{"formula": "LiGdSi2N4", "sg": "Pc", "xc": "r2SCAN", "remark": "the magnetic order is undecided", "magnetic moment per atom [μB/atom]": 0.00}
{"formula": "InPt6Sb", "sg": "Fm-3m", "xc": "r2SCAN", "magnetic moment per atom [μB/atom]": 0.00}
{"formula": "Ga3RbO5", "sg": "P2_12_12_1", "xc": "r2SCAN", "magnetic moment per atom [μB/atom]": 0.00}
{"formula": "Sc4Ru7As6", "sg": "Im-3m", "xc": "r2SCAN", "remark": "the magnetic order is undecided", "magnetic moment per atom [μB/atom]": 0.04}
{"formula": "ZrGa2O5", "sg": "Cmcm", "xc": "r2SCAN", "magnetic moment per atom [μB/atom]": 0.00}
{"formula": "scheelite-type ReNaO4", "xc": "r2SCAN", "magnetic moment per atom [μB/atom]": 0.00}
{"formula": "Gd16O25", "sg": "R3", "xc": "r2SCAN", "remark": "the magnetic order is undecided", "magnetic moment per atom [μB/atom]": 2.68}
{"formula": "BaTi30Mo6N39", "sg": "P-31m", "xc": "PBEsol", "magnetic moment per atom [μB/atom]": 0.00}